DFT results

Task: estimate the PBEsol result for SrMg₆Ga₂ [P4/mmm].
Answer: mean density of states in a window of roughly ±0.4 eV centred on E_F 0.399 states/eV per atom

Q: What does rMGGAC give for A15 Nb₃Ir?
A: The mean density of states in a window of roughly ±0.4 eV centred on E_F is 0.699 states/eV per atom.

Q: What does optB88-vdW give for Hg substituting for Ga in Li8Rh4AlGa3 [P-43m] (1 in 6)?
A: The mean density of states in a window of roughly ±0.4 eV centred on E_F is 0.326 states/eV per atom.

Q: What does LDA give for B substituting for C (site 6 of 8) in Si3C4 [Imm2] (6.25% B)?
A: The mean density of states in a window of roughly ±0.4 eV centred on E_F is 0.040 states/eV per atom.

Task: estimate the LDA result for Ga₂Al₄N₃As₃ [P3m1].
Answer: mean density of states in a window of roughly ±0.4 eV centred on E_F 0.088 states/eV per atom

Q: What does BEEF-vdW give for PtAgCu₂Al₆ [Cm]?
A: The mean density of states in a window of roughly ±0.4 eV centred on E_F is 0.273 states/eV per atom.

Task: estimate the HSE06 result for Y₃Cu₂In₃ [P31m].
Answer: mean density of states in a window of roughly ±0.4 eV centred on E_F 0.523 states/eV per atom

Task: estimate the SCAN+rVV10 result for Hf8AlGa3N4 [R-3m].
Answer: mean density of states in a window of roughly ±0.4 eV centred on E_F 0.320 states/eV per atom

Q: What does PBEsol give for a neutral interstitial H atom (Hᵢ) in AuNbS₃ [Cmcm] (periodic cell with 30 atoms)?
A: The mean density of states in a window of roughly ±0.4 eV centred on E_F is 0.170 states/eV per atom.

Q: What does PBEsol give for ZrPd₅Ga [P4/mmm]?
A: The mean density of states in a window of roughly ±0.4 eV centred on E_F is 0.209 states/eV per atom.

Task: estimate the PBEsol result for Sn substituting for In (Sn_In) (site 2 of 2) in Au₁₅AgIn₄ [P4/mmm] (1/8 substitution).
Answer: mean density of states in a window of roughly ±0.4 eV centred on E_F 0.325 states/eV per atom

Q: What does PBEsol give for Ta2MnIn [P4/mmm]?
A: The mean density of states in a window of roughly ±0.4 eV centred on E_F is 0.717 states/eV per atom.

Q: What does HSE06 give for a neutral missing Ge atom (v_Ge) in Si₄C₃Ge [Pmn2₁] (periodic cell with 32 atoms)?
A: The mean density of states in a window of roughly ±0.4 eV centred on E_F is 0.094 states/eV per atom.

Task: estimate the HSE06 result for Zn substituting for Pd (Zn_Pd) in PdNi₃GeSi [P3m1] (1/6 substitution).
Answer: mean density of states in a window of roughly ±0.4 eV centred on E_F 0.305 states/eV per atom

Q: What does PBEsol give for Ba2Ir3O8 [C2/m] (remark: doubtful: the average over energy may be far from the value at the Fermi level itself, and can even change the other way)?
A: The mean density of states in a window of roughly ±0.4 eV centred on E_F is 0.459 states/eV per atom.

Q: What does PBEsol give for MoMnNi₁₄ [P4/mmm]?
A: The mean density of states in a window of roughly ±0.4 eV centred on E_F is 1.490 states/eV per atom, the spin polarisation near the Fermi level is -17.18 % and the maximum local spin moment is 2.974 μB.